DFT results

Crystal & Symmetry & Case & Method & Remark & Isotropic hyperfine coupling constant of ¹⁷⁷Hf [MHz] & ¹⁷⁷Hf dipolar HFC A$_{dip}$ (A∥ = A$_{iso}$ + 2A_dip) [MHz] \\
\hline
polar orthorhombic hafnia & Pca2$_{1}$, #29 & F–F complex (F$_\text{O}$–F$_\text{O}$), charge -1, spin 1/2, on the O site with 3 Hf at a mean 2.10 Å and the O site with 4 Hf at a mean 2.18 Å, about C1 symmetry, nucleus: Hf with 6 O at 2.07 to 2.42 Å, with the most spin & r²SCAN on HSE06 geometries & hardly checked against measurements for such a metal; this charge is never the stable one; the electron may be partly the host's own; the orbital term is left out, and may be large; the isotropic part lacks core polarization & -5.54 & 3.59 \\
HZO & Pc, #7 & Si–Si complex (Si$_\text{Hf}$–Si$_\text{Hf}$), polar orthorhombic phase, Hf and Zr in alternate (001) planes, charge -1, spin 1/2, about C1 symmetry, nucleus: Hf with 7 O at 2.04 to 2.33 Å, 3.53 Å from the atom with the most spin & PBEsol on HSE06 geometries & hardly checked against measurements for such a metal; this charge is never the stable one; the isotropic part lacks core polarization & 7.45 & -0.50 \\
HfSiO4 & I41/amd & Al on Si's site next to Ti on Hf's site, charge +1, spin 1, about C1 symmetry, nucleus: Hf with 8 O at 2.05 to 2.29 Å, 2.2 Å from the atom with the most spin & r²SCAN on HSE06 geometries & hardly checked against measurements for such a metal; the isotropic part lacks core polarization & -6.63 & -0.33 \\
cubic yttria & - & Hf-for-Y substitution, charge 0, spin 1/2, on the Y site with 6 O at a mean 2.28 Å, about C1 symmetry, nucleus: Hf with 6 O at 2.06 to 2.14 Å, part of the defect, 3.5 Å from the atom with the most spin & HSE06 & hardly checked against measurements for such a metal; the isotropic part lacks core polarization & 16.6 & 0.22 \\
zincblende gallium phosphide & - & Hf-for-Ga substitution, charge 0, spin 1/2, about D2 symmetry, nucleus: Hf with 4 P at 2.49 Å, part of the defect and with the most spin & HSE06 & hardly checked against measurements for such a metal; the orbital term is left out, and may be large; the isotropic part lacks core polarization & -11.0 & 8.99 \\